Relaxed structures from a DFT study of Cl on C's site at the Si core of the basal 30° Shockley partial in SiC (P63mc)

They can include metastable forms and reference structures, such as a clean host or a free molecule. Learned potentials proposed many of the starting structures, and made any amorphous part.

The defect in the dipole's cell (C447ClSi448, charge +1), relaxed in r2SCAN:
896
Lattice="19.1785 -20.1684 -0.681 18.2296 20.1684 0.7312 0 0 12.3107" pbc="T T T"
Si 11.866 0.264 0.04
C 19.036 -2.832 0.143
C 24.403 -2.801 0.052
Si 20.795 -2.195 0.105
C 15.388 -0.33 0.075
C 17.276 -17.956 0.202
Si 20.839 -17.333 0.203
C 20.888 -5.353 0.229
Si 19.094 -4.728 0.216
Si 24.469 -4.696 0.241
Si 15.482 -2.218 0.182
C 15.554 -15.433 0.289
C 20.888 -15.443 0.254
Si 19.115 -14.809 0.264
C 19.14 -12.914 0.291
C 24.5 -12.931 0.318
Si 15.585 -12.287 0.323
Si 20.924 -12.292 0.293
C 15.591 -10.404 0.321
C 20.93 -10.399 0.301
Si 17.367 -9.772 0.298
Si 22.71 -9.768 0.325
C 17.358 -7.88 0.277
C 22.701 -7.863 0.317
Si 15.578 -7.261 0.291
Si 20.911 -7.245 0.277
C 15.557 -5.376 0.262
Si 13.777 -4.756 0.304
C 13.735 -2.863 0.268
Si 10.248 -2.319 0.333
C 13.806 -12.902 0.361
C 10.257 -10.39 0.421
C 26.286 -10.413 0.393
Si 12.036 -9.773 0.371
C 12.032 -7.892 0.35
Si 10.252 -7.285 0.412
Si 26.27 -7.281 0.401
C 10.248 -5.414 0.417
C 26.27 -5.375 0.389
Si 28.074 -9.793 0.463
C 28.072 -7.881 0.497
Si 8.479 -4.785 0.494
C 8.486 -2.907 0.535
C 31.703 -5.363 0.634
Si 29.935 -4.723 0.577
Si 8.668 0.246 0.592
C 3.225 -2.845 0.675
C 30.077 -2.813 0.715
Si 5.003 -2.222 0.655
Si 31.865 -2.187 0.741
C 5.077 -0.328 0.753
Si 3.33 0.312 0.785
C 31.918 -0.29 0.865
Si 35.437 0.324 0.854
Si 30.187 0.373 0.907
C 3.428 2.202 0.88
Si 7.051 2.785 0.942
C 8.848 2.113 0.99
C 30.216 2.254 1.031
Si 33.748 2.85 0.97
C 7.09 4.682 1
Si 5.303 5.333 0.969
Si 7.111 7.85 1.046
Si 28.487 2.976 1.131
Si 10.698 5.292 1.124
Si 32.02 5.379 1.068
C 10.691 7.207 1.13
C 28.493 4.827 1.156
Si 26.711 5.425 1.225
C 26.709 7.299 1.222
Si 12.476 7.843 1.212
Si 28.488 7.907 1.165
C 12.472 9.742 1.227
Si 24.927 10.401 1.222
C 24.93 12.281 1.22
C 25.004 2.244 1.29
Si 12.521 2.784 1.349
Si 23.224 2.865 1.345
C 12.496 4.682 1.258
C 17.863 4.727 1.349
C 23.184 4.752 1.304
Si 16.075 5.348 1.323
Si 21.403 5.374 1.328
C 16.053 7.244 1.284
C 21.385 7.265 1.302
Si 17.828 7.875 1.302
Si 23.154 7.899 1.275
C 17.821 9.764 1.295
C 23.151 9.777 1.261
Si 14.257 10.381 1.27
Si 19.6 10.399 1.292
C 14.268 12.283 1.297
C 19.609 12.292 1.303
Si 12.494 12.907 1.265
Si 17.836 12.913 1.316
Si 23.162 12.909 1.269
C 23.178 14.792 1.303
Si 21.416 15.431 1.343
Si 25.081 0.339 1.369
C 14.336 2.189 1.413
C 19.701 2.218 1.406
Si 17.912 2.838 1.411
C 17.864 14.803 1.353
Si 16.098 15.435 1.359
C 16.153 17.333 1.426
Si 17.941 17.964 1.434
C 23.351 -0.298 1.478
Si 19.796 0.324 1.507
C 18.014 19.859 1.509
Si 23.527 -2.174 1.602
C 18.051 -0.32 1.555
Si 14.444 0.298 1.589
C 19.935 -17.959 1.73
Si 18.173 -17.327 1.75
C 16.384 -2.846 1.72
C 21.746 -2.818 1.658
Si 18.136 -2.208 1.667
C 12.657 -0.352 1.687
C 18.217 -15.439 1.799
Si 16.449 -14.804 1.828
Si 21.793 -14.818 1.802
C 21.817 -12.919 1.83
Si 18.251 -12.29 1.835
C 18.258 -10.402 1.837
Si 20.035 -9.77 1.835
C 14.692 -7.881 1.839
C 20.026 -7.873 1.817
Si 18.241 -7.254 1.808
C 18.218 -5.366 1.767
C 23.586 -5.324 1.802
Si 16.433 -4.739 1.782
Si 21.776 -4.714 1.755
Si 12.821 -2.234 1.799
C 16.471 -12.913 1.854
Si 12.925 -12.273 1.91
Si 23.603 -12.302 1.854
C 12.927 -10.397 1.902
C 23.605 -10.405 1.871
Si 14.701 -9.771 1.862
Si 25.387 -9.785 1.927
C 25.381 -7.876 1.942
Si 12.911 -7.266 1.877
Si 23.593 -7.235 1.858
C 12.89 -5.38 1.859
Si 27.193 -5.016 1.939
Si 11.111 -4.758 1.938
C 11.063 -2.832 1.946
Cl 27.257 -2.731 1.868
Si 9.364 -9.773 1.969
C 9.363 -7.898 1.957
Si 7.59 -7.275 2.019
C 7.599 -5.401 2.043
Si 28.991 -7.287 2.055
C 29.003 -5.353 2.087
Si 5.841 -4.75 2.107
Si 7.666 -2.26 2.117
Si 32.612 -4.73 2.194
C 5.878 -2.856 2.167
Si 2.358 -2.209 2.227
C 7.827 -0.368 2.196
C 32.691 -2.827 2.29
Si 34.479 -2.2 2.304
Si 29.477 -2.066 2.268
C 2.426 -0.314 2.303
Si 0.677 0.32 2.329
Si 6.028 0.286 2.281
Si 27.652 0.54 2.335
C 34.544 -0.304 2.389
Si 32.793 0.34 2.428
C 6.127 2.174 2.449
Si 4.346 2.818 2.436
C 29.328 -0.263 2.483
C 32.855 2.224 2.51
C 4.395 4.711 2.493
Si 9.78 2.724 2.62
Si 31.105 2.872 2.573
C 9.791 4.643 2.628
C 31.129 4.754 2.615
Si 8.001 5.304 2.564
C 8.008 7.217 2.592
C 27.63 2.356 2.696
Si 29.373 5.423 2.687
C 29.377 7.297 2.696
Si 9.795 7.837 2.661
C 9.792 9.744 2.693
Si 25.855 2.918 2.798
C 25.831 4.789 2.781
Si 13.394 5.325 2.799
Si 24.055 5.399 2.827
C 13.376 7.227 2.766
C 18.721 7.255 2.846
C 24.045 7.282 2.811
Si 15.156 7.862 2.813
Si 20.494 7.885 2.839
Si 25.818 7.907 2.767
C 15.148 9.755 2.814
C 20.488 9.771 2.828
C 25.816 9.779 2.752
Si 11.58 10.372 2.758
Si 16.931 10.391 2.833
Si 22.264 10.404 2.806
C 11.589 12.282 2.791
C 22.271 12.291 2.81
Si 15.167 12.909 2.845
Si 20.501 12.915 2.842
C 11.605 2.135 2.892
C 22.354 2.229 2.9
Si 15.234 2.823 2.94
Si 20.571 2.85 2.929
C 15.189 4.713 2.862
C 20.526 4.737 2.878
Si 18.743 5.361 2.88
C 16.941 12.288 2.851
C 15.198 14.803 2.886
C 20.524 14.801 2.878
Si 18.76 15.435 2.901
C 26.059 -0.252 2.971
Si 22.44 0.336 3.002
C 17.031 2.207 2.959
C 18.806 17.329 2.963
C 15.395 -0.334 3.117
C 20.695 -0.31 3.059
Si 17.138 0.312 3.068
C 19.045 -2.833 3.214
C 24.452 -2.793 3.238
Si 15.479 -2.222 3.243
Si 20.809 -2.196 3.174
C 17.276 -17.955 3.282
Si 20.84 -17.333 3.28
C 20.889 -15.443 3.332
Si 19.115 -14.809 3.342
C 15.556 -5.377 3.334
C 20.892 -5.353 3.302
Si 19.096 -4.729 3.291
Si 24.467 -4.705 3.349
C 13.734 -2.868 3.323
Si 11.787 0.254 3.288
C 15.555 -15.432 3.368
C 13.807 -12.902 3.439
C 19.14 -12.914 3.369
C 24.499 -12.928 3.395
Si 15.585 -12.287 3.4
Si 20.924 -12.292 3.37
C 15.591 -10.404 3.396
C 20.93 -10.4 3.378
Si 12.036 -9.773 3.447
Si 17.366 -9.773 3.375
Si 22.71 -9.769 3.402
C 12.032 -7.892 3.427
C 17.357 -7.881 3.351
C 22.702 -7.863 3.392
Si 15.578 -7.262 3.368
Si 20.911 -7.246 3.353
Si 13.777 -4.758 3.375
C 10.257 -10.388 3.499
C 26.288 -10.413 3.476
Si 28.074 -9.79 3.545
Si 10.252 -7.286 3.48
Si 26.275 -7.274 3.505
C 10.247 -5.416 3.487
C 26.277 -5.336 3.483
C 28.071 -7.873 3.578
Si 8.476 -4.791 3.583
C 8.473 -2.918 3.646
Si 10.226 -2.317 3.594
Si 26.118 -2.021 3.553
C 31.689 -5.358 3.705
Si 29.921 -4.724 3.68
C 3.227 -2.844 3.747
Si 5.005 -2.222 3.724
C 30.012 -2.819 3.811
C 5.086 -0.327 3.797
Si 3.335 0.312 3.842
Si 8.593 0.261 3.841
Si 31.839 -2.182 3.852
Si 35.44 0.325 3.938
C 31.887 -0.289 3.966
C 3.431 2.201 3.955
Si 7.037 2.8 4.027
Si 5.3 5.339 4.048
Si 30.139 0.381 4.051
C 8.812 2.137 4.087
C 30.215 2.253 4.12
Si 33.749 2.851 4.053
C 7.082 4.693 4.08
Si 32.022 5.379 4.149
Si 7.111 7.849 4.127
C 10.216 -0.508 4.156
Si 28.477 2.934 4.223
C 28.488 4.805 4.235
Si 10.699 5.292 4.2
C 10.692 7.207 4.208
Si 28.488 7.911 4.242
C 12.502 4.686 4.329
Si 26.714 5.423 4.302
C 26.711 7.299 4.297
Si 12.475 7.845 4.291
C 12.469 9.747 4.307
C 23.151 9.778 4.338
Si 14.255 10.383 4.349
Si 24.927 10.403 4.299
C 24.931 12.283 4.296
Si 12.487 12.91 4.349
Si 23.162 12.91 4.344
C 24.994 2.276 4.362
Si 12.534 2.794 4.421
Si 23.212 2.875 4.418
C 17.86 4.726 4.426
C 23.179 4.759 4.381
Si 16.073 5.347 4.401
Si 21.4 5.378 4.405
C 16.052 7.244 4.363
C 21.383 7.268 4.379
Si 17.828 7.875 4.38
Si 23.153 7.9 4.351
C 17.82 9.764 4.373
Si 19.6 10.399 4.37
C 14.262 12.286 4.374
C 19.609 12.292 4.381
Si 17.836 12.913 4.395
C 17.864 14.803 4.433
C 23.178 14.792 4.376
Si 16.099 15.436 4.441
Si 21.417 15.431 4.419
C 23.35 -0.284 4.548
Si 25.089 0.403 4.477
C 14.353 2.191 4.485
C 19.695 2.218 4.481
Si 17.907 2.837 4.488
C 16.158 17.332 4.515
Si 17.944 17.964 4.518
C 18.027 -0.319 4.629
Si 14.53 0.297 4.649
Si 19.779 0.323 4.58
C 18.015 19.859 4.591
C 21.713 -2.821 4.738
Si 18.123 -2.208 4.735
Si 23.468 -2.169 4.737
C 12.842 -0.367 4.742
C 19.939 -17.96 4.808
Si 18.175 -17.328 4.828
C 18.213 -5.366 4.84
Si 21.77 -4.72 4.834
C 16.368 -2.843 4.792
C 18.218 -15.439 4.877
Si 16.449 -14.803 4.907
Si 21.79 -14.813 4.881
C 16.47 -12.911 4.932
C 21.816 -12.916 4.908
Si 18.251 -12.29 4.912
Si 23.604 -12.3 4.932
C 18.257 -10.403 4.914
C 23.607 -10.401 4.949
Si 14.706 -9.777 4.94
Si 20.034 -9.771 4.912
C 14.703 -7.894 4.917
C 20.024 -7.875 4.892
Si 18.239 -7.255 4.883
Si 23.587 -7.239 4.939
C 12.924 -5.419 4.936
C 23.578 -5.339 4.883
Si 16.427 -4.738 4.857
Si 12.867 -2.262 4.872
Si 12.924 -12.272 4.987
C 12.928 -10.396 4.979
Si 9.366 -9.768 5.047
Si 25.39 -9.775 5.008
C 9.366 -7.89 5.035
C 25.381 -7.859 5.027
Si 12.928 -7.286 4.954
Si 11.151 -4.838 5.013
Si 27.194 -4.672 5.036
C 11.163 -3.009 5.015
C 27.2 -2.73 4.975
Si 7.59 -7.277 5.098
Si 28.97 -7.236 5.141
C 7.592 -5.405 5.124
C 28.977 -5.32 5.168
Si 5.832 -4.756 5.185
C 5.846 -2.87 5.247
Si 7.603 -2.252 5.199
Si 32.598 -4.73 5.277
Si 2.367 -2.209 5.305
Si 29.041 -2.129 5.306
C 7.615 -0.358 5.296
C 32.666 -2.833 5.372
Si 34.464 -2.199 5.384
C 2.446 -0.313 5.38
Si 0.686 0.319 5.407
Si 5.931 0.302 5.373
C 29.173 -0.253 5.535
C 34.54 -0.305 5.466
Si 32.791 0.338 5.507
C 6.103 2.188 5.53
Si 4.336 2.83 5.516
C 32.854 2.224 5.589
C 4.389 4.719 5.571
Si 8.003 5.305 5.642
Si 9.799 2.737 5.688
Si 31.103 2.872 5.655
C 9.796 4.65 5.706
C 31.129 4.755 5.694
C 8.009 7.218 5.671
Si 9.795 7.841 5.74
C 27.587 2.382 5.766
Si 29.373 5.425 5.757
C 13.374 7.227 5.845
C 29.377 7.299 5.77
Si 25.818 7.91 5.843
C 9.79 9.75 5.773
C 25.817 9.783 5.829
Si 11.573 10.385 5.837
C 10.243 -0.516 5.895
Si 25.831 2.953 5.872
C 15.187 4.712 5.943
C 25.822 4.814 5.856
Si 13.391 5.323 5.88
Si 24.047 5.411 5.905
C 18.72 7.257 5.924
C 24.041 7.291 5.888
Si 15.154 7.863 5.891
Si 20.492 7.888 5.917
C 15.146 9.757 5.892
C 20.488 9.773 5.905
Si 16.929 10.392 5.911
Si 22.264 10.405 5.883
C 11.573 12.298 5.869
C 16.937 12.289 5.929
C 22.272 12.293 5.888
Si 15.162 12.911 5.924
Si 20.502 12.915 5.92
C 25.936 -0.273 6.012
C 11.636 2.153 5.952
C 17.029 2.207 6.041
C 22.344 2.24 5.974
Si 15.23 2.822 6.021
Si 20.563 2.854 6.004
C 20.522 4.741 5.955
Si 18.74 5.363 5.957
C 15.189 14.805 5.963
C 20.526 14.802 5.955
Si 18.762 15.436 5.98
C 18.813 17.33 6.043
C 20.678 -0.308 6.126
Si 22.419 0.348 6.07
Si 27.586 0.567 6.13
Si 20.765 -2.197 6.245
C 15.386 -0.33 6.228
Si 11.866 0.264 6.196
Si 17.133 0.312 6.165
C 19.016 -2.836 6.281
C 24.404 -2.798 6.303
Si 15.479 -2.219 6.332
C 17.276 -17.955 6.36
Si 20.84 -17.332 6.359
C 15.554 -15.432 6.446
C 20.889 -15.442 6.41
Si 19.115 -14.808 6.42
C 19.14 -12.914 6.447
Si 20.924 -12.292 6.448
C 17.358 -7.88 6.43
Si 15.578 -7.261 6.445
Si 20.908 -7.25 6.429
C 15.556 -5.376 6.415
C 20.882 -5.359 6.375
Si 19.088 -4.73 6.365
Si 24.457 -4.699 6.43
C 13.733 -2.863 6.421
Si 26.177 -2.121 6.426
C 13.805 -12.902 6.517
C 24.502 -12.928 6.473
Si 15.585 -12.287 6.479
C 15.591 -10.404 6.476
C 20.928 -10.401 6.456
Si 12.036 -9.772 6.526
Si 17.366 -9.773 6.453
Si 22.708 -9.77 6.479
C 12.033 -7.892 6.506
C 22.697 -7.87 6.468
Si 13.776 -4.756 6.458
Si 10.248 -2.319 6.489
C 10.258 -10.388 6.577
C 26.288 -10.407 6.553
Si 28.071 -9.772 6.622
Si 10.253 -7.284 6.568
Si 26.282 -7.21 6.577
C 10.249 -5.413 6.572
C 26.275 -5.288 6.554
Si 8.479 -4.785 6.649
C 28.065 -7.853 6.656
C 8.486 -2.907 6.69
Si 8.668 0.246 6.747
C 31.673 -5.347 6.785
Si 29.893 -4.694 6.753
C 3.228 -2.845 6.831
C 29.919 -2.794 6.841
Si 5.004 -2.222 6.811
Si 31.756 -2.188 6.904
C 5.078 -0.328 6.909
Si 3.332 0.312 6.941
C 31.879 -0.294 7.023
Si 35.435 0.324 7.014
C 3.429 2.203 7.036
Si 30.137 0.348 7.102
C 8.848 2.113 7.146
Si 7.051 2.785 7.097
Si 33.747 2.85 7.13
Si 5.304 5.335 7.125
C 30.198 2.244 7.19
C 7.09 4.683 7.156
Si 32.02 5.378 7.227
Si 7.112 7.854 7.204
Si 28.475 2.98 7.292
C 28.489 4.833 7.309
Si 10.698 5.293 7.281
C 10.691 7.209 7.287
Si 28.488 7.909 7.32
C 24.971 2.296 7.422
C 12.496 4.682 7.413
Si 26.709 5.434 7.379
C 16.052 7.246 7.439
C 26.709 7.306 7.376
Si 12.474 7.849 7.368
Si 23.151 7.903 7.43
C 12.466 9.753 7.383
C 17.82 9.765 7.45
C 23.15 9.78 7.416
Si 14.252 10.388 7.426
Si 19.599 10.4 7.447
Si 24.927 10.402 7.377
C 24.931 12.282 7.375
Si 12.475 12.922 7.427
Si 23.162 12.909 7.424
Si 25.01 0.413 7.518
Si 12.522 2.784 7.505
Si 23.201 2.89 7.493
C 17.861 4.728 7.503
C 23.171 4.77 7.458
Si 16.074 5.349 7.478
Si 21.394 5.383 7.483
C 21.38 7.272 7.457
Si 17.827 7.877 7.457
C 14.255 12.291 7.452
C 19.608 12.293 7.458
Si 17.835 12.914 7.472
C 17.862 14.804 7.508
C 23.178 14.792 7.458
Si 16.095 15.437 7.517
Si 21.417 15.431 7.499
C 23.296 -0.286 7.621
C 14.337 2.189 7.569
C 19.696 2.22 7.56
Si 17.909 2.839 7.566
C 16.153 17.332 7.587
Si 17.941 17.964 7.592
C 18.043 -0.321 7.707
Si 14.446 0.298 7.744
Si 19.784 0.325 7.659
C 18.013 19.86 7.666
C 21.648 -2.824 7.79
Si 18.124 -2.21 7.816
Si 23.393 -2.184 7.758
C 12.659 -0.352 7.842
C 19.936 -17.958 7.885
Si 18.173 -17.326 7.905
C 18.215 -5.366 7.919
Si 16.431 -4.739 7.935
Si 21.757 -4.72 7.906
C 16.375 -2.847 7.871
C 18.217 -15.438 7.954
Si 16.449 -14.803 7.983
Si 21.794 -14.816 7.958
C 16.471 -12.912 8.009
C 21.819 -12.917 7.986
Si 18.251 -12.29 7.99
Si 23.606 -12.297 8.009
C 18.257 -10.402 7.992
C 23.609 -10.398 8.026
Si 14.701 -9.77 8.018
Si 20.034 -9.771 7.99
C 14.693 -7.881 7.995
C 20.024 -7.875 7.971
Si 12.911 -7.265 8.032
Si 18.241 -7.254 7.962
Si 23.586 -7.24 8.011
C 12.891 -5.38 8.015
C 23.561 -5.353 7.953
Si 12.823 -2.234 7.955
Si 12.924 -12.272 8.065
C 12.927 -10.396 8.057
Si 9.365 -9.772 8.125
Si 25.392 -9.762 8.082
C 9.363 -7.898 8.113
C 25.384 -7.845 8.097
Si 11.111 -4.758 8.094
Si 27.169 -4.629 8.135
C 11.064 -2.832 8.102
C 27.143 -2.687 8.087
Si 7.591 -7.275 8.174
Si 28.962 -7.219 8.219
C 7.6 -5.4 8.199
C 28.965 -5.306 8.251
Si 5.842 -4.75 8.262
Si 32.595 -4.724 8.347
C 5.879 -2.856 8.323
Si 7.667 -2.26 8.273
C 32.649 -2.826 8.422
Si 2.359 -2.208 8.382
Si 29.016 -2.152 8.409
Si 34.449 -2.2 8.448
C 7.828 -0.368 8.351
Si 6.029 0.286 8.436
C 2.427 -0.314 8.458
C 34.53 -0.304 8.54
Si 0.677 0.32 8.484
Si 27.602 0.563 8.48
C 29.245 -0.283 8.647
Si 32.772 0.333 8.581
C 6.127 2.174 8.604
Si 4.347 2.819 8.591
C 4.395 4.712 8.648
C 32.848 2.221 8.662
Si 31.094 2.864 8.729
Si 8.001 5.305 8.719
C 8.009 7.218 8.747
C 27.604 2.379 8.847
Si 9.78 2.725 8.775
C 9.791 4.644 8.784
C 31.125 4.751 8.77
Si 29.37 5.423 8.842
Si 9.793 7.846 8.816
C 9.787 9.754 8.848
Si 25.835 2.943 8.945
C 25.823 4.809 8.931
C 13.376 7.228 8.919
C 29.376 7.298 8.852
Si 25.817 7.909 8.923
C 25.816 9.781 8.908
Si 11.57 10.39 8.914
C 11.568 12.303 8.949
C 25.951 -0.136 9.028
C 11.605 2.134 9.047
C 15.189 4.713 9.018
C 20.52 4.742 9.034
Si 13.394 5.326 8.954
Si 18.739 5.364 9.035
Si 24.047 5.411 8.982
C 18.719 7.257 9.001
C 24.041 7.291 8.965
Si 15.155 7.864 8.968
Si 20.491 7.889 8.995
C 15.147 9.758 8.968
C 20.487 9.773 8.983
Si 16.929 10.393 8.988
Si 22.264 10.405 8.961
C 16.937 12.29 9.005
C 22.271 12.292 8.966
Si 15.161 12.913 9
Si 20.501 12.915 8.998
C 15.188 14.807 9.037
C 20.524 14.801 9.032
C 17.033 2.207 9.116
C 22.344 2.243 9.054
Si 15.235 2.823 9.096
Si 20.564 2.855 9.085
Si 18.76 15.435 9.056
C 18.808 17.329 9.118
C 20.674 -0.307 9.214
Si 17.139 0.311 9.226
Si 22.414 0.348 9.154
C 24.245 -2.818 9.274
Si 20.764 -2.197 9.325
C 15.396 -0.334 9.274
C 17.275 -17.955 9.434
Si 20.841 -17.333 9.435
Si 19.088 -4.729 9.446
C 19.014 -2.835 9.368
Si 15.481 -2.222 9.401
Si 25.923 -1.979 9.357
Si 11.788 0.253 9.444
C 15.555 -15.432 9.521
C 20.889 -15.443 9.487
Si 19.116 -14.809 9.497
C 19.14 -12.914 9.524
Si 20.924 -12.292 9.525
C 20.928 -10.401 9.534
Si 17.367 -9.772 9.53
C 17.359 -7.88 9.508
C 22.696 -7.87 9.546
Si 15.579 -7.261 9.524
Si 20.909 -7.248 9.507
C 15.558 -5.376 9.491
C 20.881 -5.356 9.457
Si 13.778 -4.758 9.532
Si 24.442 -4.692 9.486
C 13.735 -2.867 9.48
C 13.806 -12.902 9.593
C 24.499 -12.926 9.551
Si 15.585 -12.286 9.555
C 15.591 -10.403 9.551
C 26.288 -10.409 9.626
Si 12.036 -9.773 9.602
Si 22.708 -9.769 9.556
C 12.033 -7.892 9.583
Si 10.253 -7.286 9.636
C 10.247 -5.416 9.643
C 10.257 -10.388 9.655
Si 28.069 -9.772 9.697
C 28.064 -7.855 9.734
Si 26.279 -7.198 9.651
C 26.268 -5.273 9.654
Si 8.477 -4.791 9.738
Si 10.227 -2.317 9.749
Si 29.909 -4.705 9.826
C 8.474 -2.918 9.801
C 31.688 -5.355 9.86
C 3.227 -2.845 9.902
C 29.972 -2.806 9.925
Si 5.005 -2.222 9.88
Si 31.773 -2.187 9.968
C 5.086 -0.327 9.952
Si 3.335 0.312 9.997
Si 8.593 0.261 9.996
C 31.869 -0.292 10.111
Si 35.436 0.324 10.085
C 3.431 2.202 10.11
Si 30.106 0.35 10.184
C 8.812 2.137 10.242
Si 7.037 2.801 10.182
Si 33.746 2.851 10.201
C 7.082 4.693 10.235
Si 5.3 5.34 10.203
C 10.216 -0.508 10.312
C 30.204 2.24 10.27
Si 32.02 5.379 10.3
Si 7.111 7.854 10.279
Si 28.472 2.93 10.373
C 28.484 4.804 10.39
Si 10.699 5.293 10.354
C 10.692 7.208 10.361
Si 12.475 7.847 10.443
Si 28.487 7.91 10.398
C 24.977 2.317 10.508
C 12.502 4.686 10.484
C 23.172 4.772 10.536
Si 26.71 5.421 10.458
C 16.052 7.244 10.517
C 21.38 7.272 10.534
C 26.709 7.299 10.455
Si 17.827 7.876 10.535
Si 23.152 7.902 10.508
C 12.469 9.748 10.457
C 17.82 9.765 10.527
C 23.15 9.779 10.494
Si 14.254 10.385 10.502
Si 19.599 10.4 10.525
Si 24.927 10.403 10.455
C 14.262 12.287 10.528
C 19.608 12.292 10.536
C 24.931 12.283 10.452
Si 12.483 12.917 10.502
Si 17.835 12.913 10.549
Si 23.162 12.91 10.5
C 23.178 14.792 10.531
Si 25.069 0.45 10.573
C 14.354 2.191 10.641
C 19.698 2.219 10.641
Si 12.535 2.794 10.576
Si 17.909 2.837 10.646
Si 23.206 2.892 10.572
C 17.861 4.726 10.582
Si 16.073 5.347 10.556
Si 21.396 5.384 10.561
C 17.862 14.803 10.585
Si 16.095 15.436 10.591
Si 21.417 15.431 10.574
C 23.338 -0.279 10.687
Si 19.783 0.324 10.743
C 16.151 17.332 10.654
Si 17.939 17.964 10.665
C 18.013 19.859 10.742
Si 23.407 -2.18 10.818
C 18.03 -0.319 10.792
Si 14.531 0.297 10.807
C 21.662 -2.821 10.883
Si 18.126 -2.208 10.902
C 12.843 -0.367 10.898
C 19.938 -17.96 10.962
Si 18.174 -17.328 10.981
C 18.217 -15.439 11.032
Si 21.79 -14.813 11.036
Si 18.24 -7.253 11.041
C 18.214 -5.364 11.001
C 23.564 -5.345 11.032
Si 16.428 -4.737 11.016
Si 21.76 -4.717 10.987
C 16.371 -2.842 10.955
Si 12.868 -2.261 11.029
Si 16.449 -14.803 11.06
C 16.47 -12.911 11.087
C 21.816 -12.916 11.064
Si 12.924 -12.272 11.142
Si 18.251 -12.29 11.067
Si 23.604 -12.3 11.088
C 12.928 -10.396 11.135
C 18.257 -10.402 11.07
C 23.605 -10.402 11.105
Si 14.706 -9.776 11.095
Si 20.035 -9.77 11.069
C 14.703 -7.894 11.073
C 20.025 -7.873 11.051
Si 12.928 -7.286 11.11
Si 23.584 -7.238 11.086
C 12.925 -5.419 11.092
Si 9.366 -9.769 11.203
Si 25.388 -9.776 11.151
C 9.365 -7.89 11.191
C 25.376 -7.865 11.161
Si 11.152 -4.838 11.168
Si 27.27 -4.683 11.236
C 11.164 -3.009 11.171
Si 7.589 -7.277 11.253
Si 28.992 -7.256 11.289
C 7.591 -5.405 11.279
C 29.03 -5.376 11.329
Si 5.832 -4.756 11.341
Si 32.605 -4.731 11.42
C 5.846 -2.87 11.402
Si 7.603 -2.252 11.355
C 27.496 -2.929 11.518
C 32.675 -2.832 11.492
Si 2.364 -2.209 11.458
Si 29.115 -2.183 11.507
Si 34.467 -2.2 11.52
C 7.615 -0.358 11.452
C 2.445 -0.313 11.533
Si 5.931 0.302 11.528
C 34.544 -0.305 11.613
Si 0.685 0.318 11.56
Si 32.796 0.338 11.64
Si 25.982 -1.994 11.662
C 29.201 -0.275 11.714
C 6.102 2.188 11.685
C 32.855 2.225 11.737
Si 4.336 2.83 11.671
C 4.388 4.719 11.726
Si 9.799 2.737 11.842
Si 31.104 2.873 11.794
C 31.128 4.755 11.845
Si 8.003 5.305 11.796
C 8.009 7.218 11.824
C 27.601 2.368 11.926
C 9.796 4.65 11.86
Si 29.372 5.423 11.91
C 29.377 7.297 11.926
Si 9.795 7.84 11.891
C 9.791 9.747 11.922
Si 25.839 2.933 12.03
C 25.824 4.801 12.017
Si 13.392 5.322 12.035
C 13.375 7.225 11.998
C 24.042 7.287 12.044
Si 15.155 7.861 12.045
Si 25.818 7.908 12
C 15.148 9.755 12.045
C 25.817 9.781 11.985
Si 11.58 10.376 11.99
Si 22.264 10.404 12.039
C 11.589 12.278 12.026
C 22.272 12.293 12.043
C 10.243 -0.516 12.051
C 25.939 -0.194 12.096
C 11.636 2.153 12.107
C 22.357 2.236 12.134
C 15.187 4.712 12.098
C 20.525 4.739 12.112
Si 18.743 5.362 12.113
Si 24.05 5.405 12.061
C 18.721 7.256 12.079
Si 20.493 7.887 12.074
C 20.488 9.772 12.062
Si 16.93 10.391 12.066
C 16.94 12.288 12.083
Si 15.165 12.909 12.076
Si 20.501 12.915 12.075
C 15.195 14.802 12.116
C 20.525 14.802 12.11
Si 18.761 15.436 12.133
Si 22.446 0.341 12.224
C 17.03 2.207 12.198
Si 15.231 2.822 12.177
Si 20.572 2.851 12.164
C 18.809 17.331 12.194
C 20.698 -0.307 12.293
Si 17.136 0.313 12.325
Si 27.606 0.545 12.278
